Calculated properties

According to r²SCAN, ordered Mg1.5Zn0.5SiO4 in R-3m, No. 166 (cell parameters taken from Mg3ZnGe2O8) has an εs of 10.4.

At the PBEsol level, Ca4SnPbTe6 in C2/m, No. 12 shows an εs of 29.1.

At the r²SCAN level, K2MgZnSTe2 in Cm, No. 8 shows an εs of 9.2.

At the r²SCAN+D3(BJ)-ATM level, RbLiZrF6 in P312, No. 149 shows an εs of 5.7.